Computed values

According to r2SCAN+rVV10, AuZn2In in No. 59 has a magnetic moment of 0.00 μ_B/atom.
According to r²SCAN, Be8Ni8Cr14UO40 in No. 10 has a magnetic moment of 0.20 μ_B/atom.